DFT results

Calculations on trigonal S2Se2Ta2Te2W (P3m1) with rVV10 yield a calculated band gap of 0.00 eV.

Calculations on tetragonal Nb2PbTi (P42/mmc) with HISS yield a calculated band gap of 0.00 eV.

With HSE, we obtain for tetragonal AgAl3CoPt (I4/mmm) (same cell size and shape as CoNiAgAl3) a calculated band gap of 0.00 eV.

Calculations on trigonal CFe6N2 (P-31m) (under an applied pressure of 5 GPa) with GGA-PBEsol yield a calculated band gap of 0.00 eV.

With optB88-vdW, we obtain for MgTi2Pt4Zn (R-3m) a calculated band gap of 0.00 eV.

With PBEsol+D3(BJ), we obtain for monoclinic Bi2Cl8S2Zn3 (C2/m) a calculated band gap of 2.52 eV.

Calculations on SrAsP2 (P-1) with r²SCAN yield a calculated band gap of 0.73 eV.

With HSE06+D3(BJ), we obtain for trigonal Nb2S4Te2V (P3m1) a calculated band gap of 0.00 eV.